Computed values

According to r2SCAN+rVV10, NaH2BS3O12 [No. 1] has a volumetric mass density of 2.49 g cm⁻³, an E_hull (compound itself excluded from the hull) of 20 meV atom⁻¹ and an E_coh per atom of 4.49 eV per atom.
According to r2SCAN, CuK2BN2 [No. 139] has a volumetric mass density of 2.83 g cm⁻³, an E_hull (compound itself excluded from the hull) of 80 meV atom⁻¹ and an E_coh per atom of 4.02 eV per atom.
According to r2SCAN, C14 Os2Y has a volumetric mass density of 14.54 g cm⁻³, an E_hull (compound itself excluded from the hull) of -212 meV atom⁻¹, an E_coh per atom of 7.12 eV per atom and a DOS at the Fermi level of 1.00 per eV per atom.
At the r2SCAN level, ScFe4P2 [P42/mnm] (no spin) shows a volumetric mass density of 6.71 g cm⁻³, an E_coh per atom of 4.64 eV per atom and a DOS at the Fermi level of 1.14 per eV per atom.
According to r2SCAN, CeFeCoB6 [Imm2] has a volumetric mass density of 6.55 g cm⁻³, an E_hull (compound itself excluded from the hull) of 45 meV atom⁻¹, an E_coh per atom of 6.09 eV per atom and a DOS at the Fermi level of 0.29 per eV per atom.
At the r2SCAN+rVV10 level, YNaSe2 [No. 166] shows a volumetric mass density of 4.45 g cm⁻³, an E_hull (compound itself excluded from the hull) of -155 meV atom⁻¹ and an E_coh per atom of 4.71 eV per atom.
According to r2SCAN, WZnPb2O6 [No. 225] has a volumetric mass density of 9.87 g cm⁻³, an E_hull (compound itself excluded from the hull) of 61 meV atom⁻¹ and an E_coh per atom of 4.98 eV per atom.
At the r2SCAN level, K3NaO2 [P42/mcm] shows a volumetric mass density of 2.26 g cm⁻³ and an E_coh per atom of 2.71 eV per atom.
Measurements on KCaCl3 (chlorocalcite, Pnma) find a density of 2.155 g/cm³ (X-ray cell). At the r2SCAN+rVV10 level, KCaCl3 [Pm-3m] shows a volumetric mass density of 2.05 g cm⁻³, an E_hull (compound itself excluded from the hull) of 67 meV atom⁻¹ and an E_coh per atom of 3.98 eV per atom.
According to r2SCAN+rVV10, AlMgCsCl6 [No. 149] has a volumetric mass density of 2.50 g cm⁻³ and an E_coh per atom of 3.68 eV per atom.
At the r2SCAN level, In2CoCa [No. 63] shows a volumetric mass density of 6.15 g cm⁻³, an E_hull (compound itself excluded from the hull) of 215 meV atom⁻¹, an E_coh per atom of 3.13 eV per atom and a DOS at the Fermi level of 0.50 per eV per atom.
At the r2SCAN level, BiAcPo [No. 139] shows a volumetric mass density of 9.63 g cm⁻³, an E_hull (compound itself excluded from the hull) of -64 meV atom⁻¹, an E_coh per atom of 3.91 eV per atom and a DOS at the Fermi level of 0.21 per eV per atom.
At the r2SCAN+D4 level, AsN3S20Cl4 [No. 6] shows a volumetric mass density of 1.92 g cm⁻³ and an E_hull (compound itself excluded from the hull) of 140 meV atom⁻¹.
According to r2SCAN+rVV10, V2SI2 [P-3m1] has a volumetric mass density of 5.28 g cm⁻³ and an E_coh per atom of 4.14 eV per atom.
At the r2SCAN+U level, PdMnLa2O6 [No. 14] shows a volumetric mass density of 7.03 g cm⁻³.
According to r2SCAN, Sn3Pd2Sc3Li3 [No. 156] has a volumetric mass density of 6.01 g cm⁻³, an E_hull (compound itself excluded from the hull) of 15 meV atom⁻¹, an E_coh per atom of 3.86 eV per atom and a DOS at the Fermi level of 0.092 per eV per atom.
At the PBE level, Sn2SiO6 [No. 136] shows a volumetric mass density of 6.11 g cm⁻³, an E_hull (compound itself excluded from the hull) of 137 meV atom⁻¹ and an E_coh per atom of 5.16 eV per atom.
At the PBE level, SnPtLuLi [No. 216] shows a volumetric mass density of 11.16 g cm⁻³, an E_hull (compound itself excluded from the hull) of -30 meV atom⁻¹ and an E_coh per atom of 4.51 eV per atom.
At the r2SCAN+U level, NiMn2ReO6 [P21/c] shows a volumetric mass density of 7.13 g cm⁻³ and an E_hull (compound itself excluded from the hull) of 43 meV atom⁻¹.
According to r2SCAN, Cr2HfB2 [No. 139] has a volumetric mass density of 9.48 g cm⁻³, an E_hull (compound itself excluded from the hull) of 135 meV atom⁻¹, an E_coh per atom of 5.65 eV per atom and a DOS at the Fermi level of 0.37 per eV per atom.
According to r2SCAN, Fe4Pt [I4/m] has a volumetric mass density of 11.01 g cm⁻³, an E_coh per atom of 5.04 eV per atom and a DOS at the Fermi level of 0.53 per eV per atom.
According to r2SCAN+rVV10, Sn2Ge5Te2I10 [No. 164] has a volumetric mass density of 5.28 g cm⁻³, an E_hull (compound itself excluded from the hull) of 21 meV atom⁻¹ and an E_coh per atom of 2.77 eV per atom.
Measurements on FeTe (P4/nmm) find a density of 6.8 g/cm³ and a cohesive energy of 650 kJ/mol, or 3.37 eV per atom (heats of formation). At the r2SCAN+rVV10 level, FeTe [No. 12] shows a volumetric mass density of 5.95 g cm⁻³, an E_coh per atom of 3.78 eV per atom and a DOS at the Fermi level of 0.15 per eV per atom.
At the PBE level, Zn4Au2PtPd [No. 123] shows a volumetric mass density of 12.99 g cm⁻³, an E_hull (compound itself excluded from the hull) of 25 meV atom⁻¹, an E_coh per atom of 2.84 eV per atom and a DOS at the Fermi level of 0.39 per eV per atom.